5-layer MoS2 slab with the stacking sequence AbA-CaC-AbA-CaC-AbA, sites lettered from the bottom, anions in capitals / optB86b-vdW (remark: not checked against measurements) / unit-cell parameter frozen at the single-layer value: 3.161 angstrom / interlayer binding energy per van der Waals gap: 25.22 meV Å⁻² / potential step ΔV (upper minus lower vacuum): 0.0 mV / 2D polarization P_z (+z upward, normal to the layers): 0.000 pC/m
5-layer stack of WS2 in AbA CaC BcB CaC AcA stacking, sites lettered from the bottom, anions in capitals / r2SCAN+rVV10 / unit-cell parameter frozen at the single-layer value: 3.173 angstrom
a 4-layer stack of BN in Ab Ca Ab Bc stacking, sites lettered from the bottom, anions in capitals / r2SCAN+rVV10 / unit-cell parameter frozen at the single-layer value: 2.498 angstrom / potential step ΔV (upper minus lower vacuum): 123.3 mV / 2D polarization P_z (+z upward, normal to the layers): 1.092 pC/m
parallel-aligned WSe2 bilayer undergoing in-plane interlayer translation from AbA BcB to AbA CaC registry, at -1% biaxial strain, sites lettered from the bottom, anions in capitals / optB86b-vdW (remark: not checked against measurements) / a (constrained to the lattice constant of an identically strained monolayer): 3.264 angstrom / Δ(V_vac,top − V_vac,bottom): 93.2 mV / reversible 2D polarisation P_⊥ (half the absolute change in perpendicular dipole moment per unit area): 0.413 pC/m / 2D stiffness coefficient C11 of a single layer: 136.0 N/m / 2D stiffness coefficient C12 of a single layer: 24.4 N/m